Computed values

With PET-OMAD-S (machine-learned potential), we obtain for CaInBr3 in R3m a polycrystalline shear modulus in the Voigt-Reuss-Hill approximation of 7.58 GPa, an isotropic Young's modulus in the Voigt–Reuss–Hill (VRH) scheme of 19.84 GPa, a stiffness matrix element C11 of 27.92 GPa, a stiffness matrix element C12 of 11.62 GPa, a stiffness matrix element C13 of 13.36 GPa and a stiffness matrix element C33 of 23.14 GPa. With PET-OMAD-S (machine-learned potential), we obtain for orthorhombic MgRh4In3 in Cmmm a polycrystalline shear modulus in the Voigt-Reuss-Hill approximation of 70.38 GPa, an isotropic Young's modulus in the Voigt–Reuss–Hill (VRH) scheme of 182.4 GPa, a Poisson's ratio (Hill) of 0.296, a speed of sound (longitudinal, polycrystalline) of 4.873 km s⁻¹, a polycrystalline shear wave velocity of 2.624 km s⁻¹ and a ΘD (elastic) of 347.2 K.